Calculated properties

- V_O–2H complex near the interface of a-Al2O3 on a-InGaZn4O7, within non-crystalline InGaZn4O7, 6.4 Å from interface no. 1: DFT-HSE06 (remark: one site in one model; one charge is only metastable; the glass itself may hold the carrier; the passivant doesn't stay bonded at the defect; includes a wider rearrangement of the stack; this method missed its lab check) transition level above valence band of amorphous InGaZn4O7 (+4/+3) 2.72 eV
- Ga substituting for Hf near the a-HfO2/a-InGaZn4O7 interface, d = 0.7 Å from interface 1 into a-HfO2, local coordination 5 × O: DFT-HSE06 (remark: one site in one model; this method missed its lab check) transition level above valence band of amorphous InGaZn4O7 (+1/-1) 1.29 eV, transition level below conduction band of amorphous InGaZn4O7 (+1/-1) 1.19 eV, transition level above valence band of amorphous HfO2 (+1/-1) 1.01 eV, transition level below conduction band of amorphous HfO2 (+1/-1) 4.54 eV